{"formula": "CoPt3Al4", "sg": "R3", "xc": "PBEsol+SOC", "remark": "doubtful: it includes the strain energy of another functional's geometry", "mixing energy relative to PtAl and CoAl in the P213 structure [meV/atom]": 21.39}